Simulation summary

Q: What does r2SCAN give for Au diffusion along the coincidence interface of Rh(111) with O-terminated α-quartz SiO2(0001) (matched at 13:4 surface cells, rotated by 13.9°, SiO2 strained by -1.5% and -1.5%) (remark: this method missed its lab check; an idealized interface)?
A: The energy of Au in the substitutional position above its ground-state configuration there is 0.00 eV, the energy difference between the substitutional Au–vacancy pair on Rh sites and the most stable state of Au there is 0.24 eV and the ΔE of the Au interstitial or interstitialcy vs. the most stable Au configuration there is 1.04 eV.